formula & system & functional & remark & energy relative to the wurtzite phase [meV per formula unit] \\
\hline
rs-GaN with 50 cation% Sc & stress-free, Ga₂₄Sc₂₄N₄₈ SQS supercell, one configuration & PBEsol & the same calculation in r2SCAN+rVV10 missed its lab check & 91.6 \\
Si-substituted GaN in the zinc blende structure, 6.25% of cation sites, charge-balanced by empty cation sites (2.08% of cation sites) & stress-free, Ga₄₄Si₃N₄₈ SQS supercell, one configuration & PBEsol & not checked against measurements & 17.6 \\
rock salt Al0.67Sc0.33N with P on 8.33% of the anion sites & stress-free, Al₃₂Sc₁₆P₄N₄₄ SQS supercell, one configuration & r2SCAN+rVV10 & this method missed its lab check & 218.5 \\
(Mg, Si) co-doped layered hexagonal GaN with 4.17% Mg and 4.17% Si on the cation sites, layers held flat & stress-free, Ga₄₄Mg₂Si₂N₄₈ SQS supercell, one configuration & LDA & not checked against measurements & 466.7 \\